First-principles data

Formula & Symmetry & System & Functional & Remark & Result & measured \\
\hline
Hf3VAl2C2 & P3m1 & (11-20) surface, 4.7 Å film & HSE06 & - & electronic density of states near the Fermi level (within about 0.2 eV) 0.524 states/eV per atom & - \\
CdPbSeTe & R3m & Te-site As, 1 of 7 replaced & r2SCAN & - & a-axis length 4.424 Å; unit-cell parameter c 23.29 Å; mean dopant–neighbour distance over the 3 closest atoms 2.646 Å; volume change per atom -1.843 % & - \\
FeGeOSe & Pca2_1 & two-dimensional structure, N = 2 layers & r2SCAN & not the ground state; doubtful: the cells may differ in a second way, such as a distortion that only some of them made, so their differences needn't come from the stated change & ionisation energy 4.6 eV & - \\
Nb6Ti2Zr & C2/m & (110)-oriented surface, 8.3 Å thick film & HSE06 & doubtful: it includes the strain energy of another functional's geometry & surface energy γ 2.3 J m-2 & - \\
MoCoNi2 & Cmcm & - & r²SCAN+rVV10 & - & ΔHf 0.0 eV/atom & - \\
Hg5CdS2Se2Te2 & C2 & - & optB88-vdW & - & calculated bandgap energy 0.0 eV & - \\
Y6Sb2AsTe3 & P-1 & - & WC & - & electronic density of states near the Fermi level (within about 0.4 eV) 0.372 states/eV per atom & - \\
Ge2Si3C3 & Pm & Ge-site In (site 2 of 2), 1 of 8 replaced & r²SCAN+SOC & - & electronic density of states near the Fermi level (within about 0.4 eV) 0.113 states/eV per atom & - \\
C14 Co2Nb & P6_3/mmc & Co-site Ir (site 1 of 2), 1 of 24 replaced & PET-OMat-S (machine-learned potential) & - & substitution energy E_sub -0.6 eV & - \\
Al2Co3Hf & P-3m1 & neutral Hf on the Al site (next to 3 Al, 8 Co and 3 Hf), cell size N_atoms = 36 & r²SCAN+rVV10 & - & electronic density of states near the Fermi level (within about 0.4 eV) 0.402 states/eV per atom; electron spin polarization in an energy window around EF 46.92 %; net spin magnetic moment per cell 7.299 Bohr magnetons; maximum spin magnetic moment on a single atom 0.906 Bohr magnetons & - \\
Al5Co3Ru2 & P4/mmm & - & r2SCAN & - & ΔHf -0.6 eV/atom & - \\
CdNaSb & P4/nmm & Cd-site Al, 1 of 8 replaced & HSE06 & - & calculated energy gap between occupied and unoccupied states 0.000 eV & - \\
Ta2CN & P-6m2 & (11-20) surface, 5.9 Å film & r²SCAN+SOC & - & vacuum work function 4.5 eV & - \\
Al3Mn4 & I4/mmm & - & HSE06 & - & calculated bandgap energy 0.0 eV & - \\
PdFr2Br6 & Fm-3m & neutral Fr-site vacancy, cell size N_atoms = 36 & r2SCAN & - & maximum spin magnetic moment on a single atom 0.041 Bohr magnetons & - \\
Co2RhMgC & P4/mmm & neutral C on the Co site, 30-atom supercell, elemental reference states & r2SCAN & doubtful: the cell isn't fully relaxed & defect formation energy 2.3 eV & - \\
Co2BaN2 & - & film, in (101) orientation,, ~8 Å thick, indexed on the ordered crystal's axes, outermost Co replaced by Cu & PBEsol+DMFT & - & max. long-lived d moment (PM state) 1.168 Bohr magnetons; largest unscreened (instantaneous) d-shell local moment 1.879 Bohr magnetons & - \\
YPdTl & P31m & In substituting for Tl, 1 in 9 & r²SCAN+D3(BJ)-ATM & - & electronic density of states near the Fermi level (within about 0.4 eV) 0.577 states/eV per atom & - \\
Al3FeRu4 & P4/mmm & Fe-site Co, 1 of 4 replaced & optB88-vdW & - & electronic density of states near the Fermi level (within about 0.4 eV) 0.714 states/eV per atom; electron spin polarization in an energy window around EF 6.81 %; net spin magnetic moment per cell 1.952 Bohr magnetons; maximum spin magnetic moment on a single atom 2.284 Bohr magnetons & - \\
Bi2AsS & R-3m & (11-20)-oriented surface, 6.0 Å thick film & HSE06 & doubtful: it includes the strain energy of another functional's geometry & surface energy γ 0.5 J m-2 & - \\
Au3Sb2 & R-3m & (11-20)-oriented surface, 7.9 Å thick film & r2SCAN & - & surface energy γ 0.7 J m-2 & - \\
In5P2As3 & Cm & neutral In vacancy (site 5 of 5), 30-atom cell, from the pure elements & SCAN+rVV10 & doubtful: it includes the strain energy of another functional's geometry & defect formation energy 3.9 eV & - \\
Ni3Si4 & R-3m & - & r2SCAN & - & calculated bandgap energy 0.0 eV & - \\
Rb4IrO4 & I4/m & neutral O interstitial, 36-atom cell & HSEsol & not the ground state & calculated maximum bandgap in the neighbourhood of the Fermi energy 1.692 eV; calculated energy gap between occupied and unoccupied states 1.692 eV; net spin magnetic moment per cell 12 Bohr magnetons; maximum spin magnetic moment on a single atom 1.444 Bohr magnetons & - \\
ordered HfTa2Si0.5Ge1.5 & Amm2 & - & PBEsol & - & bulk modulus K 189 GPa & - \\
In4CuPd5 & P4/mmm & (110)-oriented surface, 9.1 Å thick film & HSE06 & doubtful & electronic density of states near the Fermi level (within about 0.2 eV) 0.366 states/eV per atom & - \\
Al2S3 & C2/m & (100)-oriented surface, 14.9 Å thick film & LDA & - & calculated smallest direct gap 1.540 eV & bulk Al2S3 (α, P61): band gap 4.1 eV (300 K) \\
BeH2 & I-42d & (110)-oriented surface, 5.6 Å thick film & HSE06 & - & surface energy γ 0.9 J m-2 & - \\
Ga8NiMg2 & Cmmm & Ga-site Al (site 2 of 3), 1 of 24 replaced & r2SCAN & - & electronic density of states near the Fermi level (within about 0.4 eV) 0.333 states/eV per atom & - \\
full-Heusler SnCo2Mn & - & Sn-site Cd, 12.5% Cd doping & r2SCAN & - & electronic density of states near the Fermi level (within about 0.4 eV) 0.594 states/eV per atom; electron spin polarization in an energy window around EF -3.45 %; net spin magnetic moment per cell 41.12 Bohr magnetons; maximum spin magnetic moment on a single atom 3.284 Bohr magnetons & - \\
In4AuNi & P4/mmm & neutral In-site vacancy, cell size N_atoms = 24 & AM05 & - & electronic density of states near the Fermi level (within about 0.4 eV) 0.419 states/eV per atom & - \\
SnMn2S6 & C2/m & neutral S-site vacancy (next to 1 Mn and 2 Sn), 27-atom supercell, elemental reference states & r²SCAN+rVV10 & - & defect formation energy 1.8 eV & - \\